First-principles data

compound & system & theory & remark & result \\
\hline
clean TiN(100) surface & reaction ZrCp(NMe2)3 → Zr(C5H5)(NMe2)2* + NMe2* (ZrCp(NMe2)3 = (cyclopentadienyl)tris(dimethylamido)zirconium), A = 1.16 nm² per cell & r2SCAN+rVV10 & a structure isn't fully relaxed; crowded by its periodic images & Zr–N separation at the saddle point for the bond that breaks 3.66 Å; lower bound on the imaginary frequency of the transition state 177 cm^-1; ΔE_ZPE of the transition state with respect to the isolated reactants 0.11 eV \\
bare (110) face of tungsten & tetrakis(dimethylamido)hafnium adsorbed on a full inhibitor layer of 1-hexene (bound by BuCHCH2 → C6H11* + ½ H2; 3.4 per nm²), less one molecule per cell,, A = 1.48 nm² per cell & r2SCAN+rVV10 & not checked against measurements & E_ads of the molecule (negative = bound) -0.94 eV \\
methylated amorphous SiO2 as a model for SiOCH, with 2.8 Si–CH3 nm⁻² and 1.4 OH nm⁻² & reaction O-[C3H9Si]* + AlH3(NMe3) → O-AlH2(NMe3)* + [C3H9Si]H (AlH3(NMe3) = trihydrido(trimethylamine)aluminium) at a full inhibitor layer of (dimethylamino)trimethylsilane (bound by SiMe3(NMe2) + H* → SiC3H9* + C2H7N; 0.7 per nm²), A = 1.45 nm² per cell & r2SCAN+rVV10 & not checked against measurements; one patch of a glass that a learned potential made; the slab may have a lower form & ΔE, separated reactants → adsorbed products -0.93 eV; ΔE_rxn (separated reactants → separated products) -0.65 eV \\
amorphous HfO2 with 6.7×10¹⁴ OH/cm² & reaction HfCl4 → HfCl3* + Cl* at a full inhibitor layer of FC6H4NH2 (bound by FC6H4NH2 + OH* → C6H5NF* + H2O; 3.3 per nm²), less one molecule per cell,, A = 1.19 nm² per cell & HSE06-D3(BJ)//r2SCAN+rVV10 & not checked against measurements; one patch of a glass that a learned potential made & ETS relative to the separated reactants -1.90 eV; ΔE‡ (from the adsorbed state) 1.13 eV; ΔE‡ shift of the TS level by the inhibitor (inhibited − uninhibited, best site on each) 0.47 eV; ΔE, separated reactants → adsorbed products -2.26 eV \\
bare (111) face of copper & reaction Ru(acac)2(CO)2 → C12H13O6Ru* + H* (by C-H scission; Ru(acac)2(CO)2 = bis(acetylacetonato)dicarbonylruthenium), A = 1.48 nm² per cell & r2SCAN+rVV10 & - & Bader net atomic charge of the reacting Cu at the saddle point 0.14 e; Bader net atomic charge of the reacting C at the saddle point -0.12 e; Bader net atomic charge of the reacting H at the saddle point -0.10 e \\
bare (0001) face of ruthenium & reaction [C4H6O2]H* + RuO4 → [C4H6O2]ORuO2(OH)* at a full inhibitor layer of butanoic acid (bound by nPrCOOH → C4H7O2* + ½ H2; 6.3 per nm²), less one molecule per cell,, A = 1.57 nm² per cell & optB88-vdW//r2SCAN+rVV10 & not checked against measurements & ΔE, separated reactants → adsorbed products -1.05 eV \\